Within PET-MAD-S 1.6+D3(BJ) (machine-learned potential), BrCl3Fr3K (space group Amm2, #38) is found to have an E_form of -2.1 eV atom⁻¹. Ni substituting for Pt (site 3 of 5) in Mg3Pt12Bi (space group P4/mmm) (1 in 24) was studied in DFT-r2SCAN, where its energy of substitution equals 0.4 eV. A rhenium-on-palladium substitution (site 2 of 2) in D022 Pd3Ta (space group I4/mmm, #139) (3.7% Re substitution) was studied in DFT-HSE06, where its average DOS within approximately ±0.4 eV of the Fermi level equals 0.338 states/eV per atom. AsBiGa2Sn4 (space group I-4, #82) was studied in DFT-PBEsol, where its average DOS within approximately ±0.4 eV of the Fermi level equals 0.148 states/eV per atom, its VRH shear modulus G equals 20.59 GPa, its polycrystalline Young's modulus (Hill) equals 53.51 GPa, its max. Γ phonon freq. (computed cell) equals 222.3 cm^-1, its GaSn2Bi–GaSn2As mixing energy (I-42d endmembers as reference) equals 11.72 meV/atom and its Poisson's ratio (Hill) equals 0.299. SrMgZnF6 (space group P312) was studied in DFT-PBEsol, where its vt (polycrystal) equals 2.739 km/s and its Debye temperature from elastic constants equals 380.2 K. Within WC, HgMgSe2 (space group Pmn21, #31) is found to have a calculated bandgap energy of 0.8 eV. the (110) AgBaPdSr surface (space group F-43m, #216) (thickness t = 8.1 Å) was studied in DFT-HSE06, where its calculated bandgap energy equals 0.0 eV. Cs4Se3Te3 (space group P1, #1) was studied in DFT-PBEsol, where its atomic volume equals 38 A^3/atom.